Calculated properties

Sn2Zn4SSe5 (Cm)
functional: hybrid DFT (HSE06)
density: 4.938 g/cm³
mean distance to the nearest neighbour: 2.475 Å
lattice constant a: 13.37 Å
lattice constant b: 4.058 Å
lattice constant c: 11.95 Å
β of the conventional cell: 106.1 °

Co<sub>2</sub>Fe<sub>5</sub>Pd (Imm2)
functional: DFT-PBEsol
density: 8.997 g/cm³
mean distance to the nearest neighbour: 2.477 Å
lattice constant a: 2.539 Å
lattice constant b: 16.69 Å
lattice constant c: 4.388 Å
mean distance from the Co site to its 12 nearest neighbours: 2.504 Å

Rh<sub>2</sub>PbAs (Pmc2<sub>1</sub>)
functional: DFT (r2SCAN)
density: 11.13 g/cm³
mean distance to the nearest neighbour: 2.450 Å
lattice constant a: 3.713 Å
lattice constant b: 6.865 Å
lattice constant c: 5.713 Å
mean distance from the Pb site to its 6 nearest neighbours: 2.739 Å

ordered In<sub>0.5</sub>Al<sub>0.5</sub>BAs<sub>2</sub> (I-42m)
functional: DFT (r2SCAN)
density: 5.011 g/cm³
mean distance to the nearest neighbour: 2.254 Å
lattice constant a: 5.247 Å
lattice constant c: 11.15 Å
mean distance from the As site to its 2 nearest neighbours: 2.177 Å

Cu2VTe3 (P21/m)
functional: rev-vdW-DF2
density: 6.662 g/cm³
mean distance to the nearest neighbour: 2.591 Å
lattice constant a: 7.510 Å
lattice constant b: 3.755 Å
lattice constant c: 10.25 Å
β of the conventional cell: 104.6 °

AuC<sub>6</sub>F<sub>5</sub> (Cmcm)
functional: HSE06+D3
density: 3.722 g/cm³
mean distance to the nearest neighbour: 1.408 Å
lattice constant a: 10.45 Å
lattice constant b: 11.28 Å
lattice constant c: 5.512 Å
mean distance from the Au site to its 2 nearest neighbours: 2.148 Å

K<sub>2</sub>LiScBr<sub>6</sub> (P4/mcc)
functional: DFT (r2SCAN)
density: 3.389 g/cm³
mean distance to the nearest neighbour: 2.796 Å
lattice constant a: 7.408 Å
lattice constant c: 10.88 Å

Cu<sub>3</sub>In<sub>2</sub>Bi (Amm2)
functional: DFT (r2SCAN)
density: 8.860 g/cm³
mean distance to the nearest neighbour: 2.643 Å
lattice constant a: 4.238 Å
lattice constant b: 4.238 Å
lattice constant c: 13.13 Å
mean distance from the Bi site to its 12 nearest neighbours: 3.146 Å